Computed values

compound	theory	magnetic moment per atom [μB per atom]
orthorhombic YCrO3	r2SCAN+U	0.0